DFT results

Formula & System & Theory & Remark & Result \\
\hline
amorphous oxide of In and Ga in the atomic ratio 2:1 & O atom (neighbours Ga at 1.97 Å (which has 5 O), Ga at 1.99 Å (4 O), In at 2.20 Å (5 O), In at 2.48 Å (5 O), In at 2.55 Å (6 O); 2.31 Å from the defect) at an O vacancy with one H 2.7 Å away (charge 0; as H on metal; the missing O was bonded to 2 In and 2 Ga; the metals nearest to the vacant site are In at 1.9 Å, Ga at 2.1 Å, In at 2.2 Å, Ga at 2.5 Å and Ga at 3.6 Å) & LAK on r2SCAN geometries & a learned potential made the glass; this form is never the stable one in HSE06 & s-like net spin within the atom's PAW radius 0.006 electrons; p-projected spin density integrated over the atomic PAW sphere 0.085 electrons \\
amorphous In-Ga-Zn-O (In:Ga:Zn = 1:2:1) & O atom (neighbours Zn at 1.91 Å (which has 4 O), Zn at 1.92 Å (4 O), Zn at 1.94 Å (3 O); 2.69 Å from the defect) at an O vacancy with one H 3.4 Å away (charge 0; as H on metal; the missing O was bonded to 1 In, 2 Ga and 1 Zn; the metals nearest to the vacant site are In at 1.8 Å, Zn at 2.0 Å, Ga at 2.5 Å, Ga at 3.2 Å and Ga at 3.3 Å) & HSE06 on r2SCAN geometries & a learned potential made the glass; this form is never the stable one in HSE06 & s-like net spin within the atom's PAW radius 0.006 electrons; p-projected spin density integrated over the atomic PAW sphere 0.058 electrons \\
amorphous oxide of In and Ga in the atomic ratio 3:1 & In atom (neighbours O at 2.11, 2.14, 2.16 and 2.21 Å; nearest metal In at 2.90 Å; 2.14 Å from the defect) with the most spin in its sphere at an O vacancy with one H 3.4 Å away (charge 0; as H on metal; the missing O was bonded to 2 In and 1 Ga; the metals nearest to the vacant site are In at 2.0 Å, In at 2.1 Å, In at 3.4 Å, In at 3.5 Å and In at 3.7 Å) & LAK on r2SCAN geometries & a learned potential made the glass; this form is never the stable one in HSE06 & s-like net spin within the atom's PAW radius 0.089 electrons; p-projected spin density integrated over the atomic PAW sphere 0.071 electrons; d-orbital spin population in the atom's PAW sphere 0.006 electrons \\
amorphous InGaZnO4 of low density (5.24 g/cm³) & H atom (neighbours Zn at 1.68 Å (which has 3 O), Zn at 1.68 Å (3 O); nearest O at 2.87 and 2.94 Å) at an O vacancy holding one H (charge 0; as H on metal; the missing O was bonded to 1 In and 2 Zn; nearest metals Zn at 1.6 Å, Zn at 2.0 Å, In at 2.1 Å, Zn at 3.8 Å and In at 4.0 Å) & r2SCAN & a learned potential made the glass; it may ionize in a larger cell; this form is never the stable one in HSE06 & s-like net spin within the atom's PAW radius 0.026 electrons \\
amorphous In-Ga-Zn-O (In:Ga:Zn = 10:1:1) & O atom (neighbours In at 2.13 Å (which has 5 O), In at 2.20 Å (4 O), In at 2.23 Å (6 O), In at 2.36 Å (6 O); 3.44 Å from the defect) at an O vacancy holding one H (charge 0; as H on metal; the missing O was bonded to 4 In; nearest metals In at 1.9 Å, In at 2.0 Å, In at 2.5 Å, In at 2.9 Å and In at 4.1 Å) & HSE06 on r2SCAN geometries & a learned potential made the glass; it may ionize in a larger cell; this form is never the stable one in HSE06 & s-like net spin within the atom's PAW radius 0.006 electrons; p-projected spin density integrated over the atomic PAW sphere 0.043 electrons \\
amorphous In-Ga-Zn-O (In:Ga:Zn = 1:1:2) & Ga atom (neighbours O at 1.77, 1.82 and 1.92 Å; nearest metal In at 2.65 Å; 3.15 Å from the defect) with the most spin in its sphere at an O vacancy holding one H (charge 0; as H on metal; the missing O was bonded to 1 In and 2 Zn; nearest metals Zn at 1.7 Å, Zn at 2.0 Å, In at 2.3 Å, Zn at 3.0 Å and Zn at 3.1 Å) & r2SCAN & a learned potential made the glass; this form is never the stable one in HSE06 & s-like net spin within the atom's PAW radius 0.063 electrons; p-projected spin density integrated over the atomic PAW sphere 0.098 electrons; d-orbital spin population in the atom's PAW sphere 0.015 electrons \\
amorphous oxide of In and Ga in the atomic ratio 1:2 & Ga atom (neighbours O at 1.85, 1.86, 1.87 and 2.06 Å; H at 1.89 Å; nearest metal Ga at 2.81 Å; 1.45 Å from the defect) at an O vacancy holding one H (charge 0; as H on metal; the missing O was bonded to 1 In and 3 Ga; nearest metals Ga at 1.4 Å, Ga at 2.2 Å, In at 2.3 Å, Ga at 2.7 Å and Ga at 3.3 Å) & HSE06 on r2SCAN geometries & a learned potential made the glass; it may ionize in a larger cell; this form is never the stable one in HSE06 & s-like net spin within the atom's PAW radius 0.012 electrons; p-projected spin density integrated over the atomic PAW sphere 0.017 electrons; d-orbital spin population in the atom's PAW sphere 0.012 electrons \\
amorphous oxide of In and Ga in the atomic ratio 1:1 & O atom (neighbours Ga at 1.90 Å (which has 3 O), In at 2.16 Å (6 O), In at 2.20 Å (5 O); 4.43 Å from the defect) at an O vacancy holding one H (charge 0; as H on metal; the missing O was bonded to 1 In and 2 Ga; nearest metals Ga at 1.8 Å, In at 2.1 Å, Ga at 2.8 Å, In at 3.5 Å and Ga at 3.7 Å) & HSE06 on r2SCAN geometries & a learned potential made the glass; it may ionize in a larger cell; this form is never the stable one in HSE06 & s-like net spin within the atom's PAW radius 0.008 electrons; p-projected spin density integrated over the atomic PAW sphere 0.057 electrons \\